Relaxed structures from a DFT study of a recoiling S atom in MoS2; 2H polytype, bonded to 3 Mo, 150-atom cell at 0 K, at r2SCAN+rVV10's lattice, 31° from pointing at a bonded neighbour, on a line that passes 0.8 Å from the S atom 4.4 Å ahead

They can include metastable forms, forms that only their symmetry keeps from distorting, and reference structures, such as a clean host or a free molecule. Many lattices were held, and may come from another functional. Learned potentials proposed many of the starting structures, and made any amorphous part.

A supercell after a recoil (50 Mo and 100 S atoms), relaxed in r2SCAN:
150
Lattice="6.3464 5.4961 -12.4355 1.5866 8.2442 12.4355 15.8659 0 0" pbc="T T T"
S 8.002 6.488 -10.761
S 14.311 6.488 -10.758
S 17.493 6.47 -10.784
S 20.682 6.47 -10.789
S 11.156 6.5 -10.731
Mo 7.982 4.642 -9.22
Mo 11.155 4.639 -9.215
Mo 14.327 4.641 -9.219
Mo 17.499 4.644 -9.217
Mo 20.676 4.643 -9.22
Mo 9.558 7.383 -9.158
Mo 12.751 7.384 -9.157
Mo 15.916 7.388 -9.215
Mo 19.089 7.391 -9.241
Mo 22.261 7.387 -9.222
S 9.569 3.724 -7.67
S 12.74 3.724 -7.668
S 6.402 3.758 -7.655
S 15.907 3.758 -7.651
S 7.952 6.452 -7.65
S 17.512 6.479 -7.678
S 20.669 6.479 -7.683
S 19.089 3.773 -7.642
S 11.154 6.439 -7.63
S 14.353 6.45 -7.65
S 17.483 4.619 -4.69
S 4.857 4.668 -4.705
S 7.992 4.671 -4.66
S 15.893 7.401 -4.655
S 19.145 7.403 -4.708
S 20.72 10.116 -4.657
S 11.171 4.634 -4.615
S 14.32 4.632 -4.619
S 9.552 7.397 -4.624
S 12.74 7.391 -4.604
S 7.992 10.101 -4.618
S 11.159 10.126 -4.576
S 14.326 10.139 -4.589
S 17.503 10.151 -4.636
Mo 3.227 3.718 -3.16
Mo 4.86 6.491 -3.153
Mo 17.507 6.465 -3.164
Mo 6.417 3.738 -3.133
Mo 9.575 3.728 -3.077
Mo 12.749 3.719 -3.053
Mo 15.924 3.72 -3.086
Mo 7.98 6.481 -3.105
Mo 11.157 6.464 -3.062
Mo 14.336 6.467 -3.071
Mo 6.413 9.198 -3.101
Mo 15.931 9.212 -3.074
Mo 19.121 9.217 -3.135
Mo 9.553 9.197 -3.047
Mo 12.749 9.208 -3.035
S 4.806 4.622 -1.657
S 19.079 7.381 -1.661
S 17.537 4.653 -1.58
S 6.436 7.4 -1.636
S 3.232 1.925 -1.537
S 6.403 1.924 -1.53
S 9.574 1.904 -1.504
S 12.75 1.89 -1.492
S 15.931 1.903 -1.508
S 11.152 4.636 -1.51
S 14.351 4.637 -1.515
S 7.977 4.667 -1.542
S 9.544 7.35 -1.51
S 12.751 7.365 -1.499
S 15.955 7.364 -1.546
S 7.949 10.113 -1.506
S 11.148 10.116 -1.486
S 14.356 10.117 -1.492
S 17.542 10.11 -1.536
S 20.703 10.102 -1.54
S 4.788 6.461 0.3
S 9.529 3.749 1.698
S 12.743 3.738 1.653
S 15.956 3.751 1.696
S 11.137 6.481 1.678
S 14.352 6.482 1.682
S 9.547 9.206 1.7
S 12.744 9.219 1.662
S 15.94 9.205 1.705
S 7.98 11.948 1.674
S 17.505 11.946 1.678
S 20.674 11.924 1.695
S 11.156 11.969 1.66
S 14.329 11.968 1.661
S 3.268 3.763 1.801
S 6.349 3.764 1.8
S 7.925 6.49 1.795
S 17.558 6.492 1.802
S 6.383 9.161 1.793
S 19.099 9.159 1.798
S 4.806 6.469 2.16
Mo 11.158 4.643 3.221
Mo 14.328 4.641 3.223
Mo 12.743 7.39 3.22
Mo 11.157 10.137 3.219
Mo 14.327 10.138 3.221
Mo 7.981 4.641 3.317
Mo 17.501 4.639 3.32
Mo 9.577 7.383 3.274
Mo 15.907 7.384 3.281
Mo 7.982 10.147 3.271
Mo 17.502 10.147 3.276
Mo 20.675 10.136 3.314
Mo 4.809 4.564 3.476
Mo 6.461 7.425 3.468
Mo 19.023 7.425 3.476
S 9.61 3.702 4.796
S 12.743 3.714 4.759
S 15.874 3.692 4.799
S 11.185 6.465 4.786
S 14.297 6.462 4.79
S 9.595 9.238 4.8
S 12.742 9.224 4.768
S 15.888 9.239 4.807
S 3.155 3.651 4.915
S 6.463 3.654 4.915
S 17.409 6.448 4.916
S 8.076 6.452 4.911
S 6.425 9.312 4.907
S 19.063 9.314 4.911
S 4.812 6.473 5.003
S 3.234 7.37 7.843
S 9.575 7.383 7.843
S 12.752 7.39 7.827
S 15.928 7.392 7.831
S 4.816 10.093 7.793
S 8.002 10.112 7.807
S 11.168 10.126 7.827
S 14.334 10.128 7.838
S 17.498 10.116 7.825
S 6.407 7.369 7.853
Mo 1.639 6.46 9.381
Mo 4.815 6.464 9.405
Mo 7.996 6.467 9.405
Mo 11.171 6.468 9.378
Mo 14.344 6.461 9.363
Mo 3.23 9.214 9.376
Mo 6.406 9.221 9.37
Mo 9.582 9.218 9.382
Mo 12.751 9.216 9.389
Mo 15.922 9.214 9.389
S 3.22 7.387 10.944
S 6.406 7.399 10.949
S 9.59 7.387 10.945
S 12.762 7.372 10.933
S 15.918 7.372 10.933
